DFT results

According to r2SCAN+rVV10, a VN(100)/Pt(100) junction has a separation work of 2.91 J m-2, a shortest interfacial contact distance of 2.29 Å and a work function of VN minus that of Pt of -2.05 eV. At the HSE06 + SOC level, the InxGa1−xAs (x = 0.5625)/Al0.0625Ga0.9375As0.75Sb0.25 heterojunction grown on InP(001) shows a conduction band offset of Al0.0625Ga0.9375As0.75Sb0.25 with respect to In0.5625Ga0.4375As of 0.339 eV, a valence band offset of In0.5625Ga0.4375As with respect to Al0.0625Ga0.9375As0.75Sb0.25 of -0.252 eV, a theoretical bandgap of In0.5625Ga0.4375As of 0.601 eV and a theoretical bandgap of Al0.0625Ga0.9375As0.75Sb0.25 of 0.688 eV. According to HSE06 + SOC, the Ge1−xSnx (x = 0.125)/Si1−xSnx (x = 0.09375) heterojunction grown on Si0.59Ge0.41(001) has a conduction band offset of Si0.90625Sn0.09375 with respect to Ge0.875Sn0.125 of -0.319 eV, a valence band offset of Ge0.875Sn0.125 with respect to Si0.90625Sn0.09375 of 0.914 eV and a theoretical bandgap of Si0.90625Sn0.09375 of 0.860 eV. At the r2SCAN+rVV10 level, Fm-3m MgO(100) on Pmmm KAuO2(010) shows a separation work of 0.247 J m-2, a shortest interfacial contact distance of 2.62 Å and an interface dipole potential step ΔV of 0.889 eV.